{"compound": "(433) twin interface in C11b-type WSi2", "method": "r2SCAN", "remark": "not checked against measurements", "γGB [J/m^2]": 1.852, "interfacial excess volume per unit area [Å]": 0.25}
{"compound": "decomposition SiCl3CH3* → SiCl2CH3* + Cl* over Si-terminated PtSi(011), indexed with b < a < c", "method": "rev-vdW-DF2", "remark": "not checked against measurements", "surface reaction energy ΔE, each adsorbate in its own cell [eV]": -1.38}
{"compound": "pseudomorphic Al on bare Ta-terminated theta-TaN(0001)", "system": "2 ML coverage", "method": "r2SCAN+rVV10", "remark": "the slab's magnetism may be an artefact", "WF [eV]": 4.28, "minimum interatomic distance between the first monolayer and substrate Ta [Å]": 2.84, "Bader partial charge per atom in the first layer [e]": 0.13, "top-layer spin magnetic moment per atom (Hirshfeld, absolute value) [Bohr magnetons]": 0.00}
{"compound": "gas-phase dissociative electron attachment e⁻ + hfac → CF3CCHC(O)CF3⁻ + O", "system": "parent molecule: the neutral radical of the hexafluoroacetylacetonato ligand", "method": "ωB97M-V//ωB97X-D3(BJ)", "remark": "not checked against measurements", "thermochemical reaction threshold ΔE(0 K) [eV]": 2.31}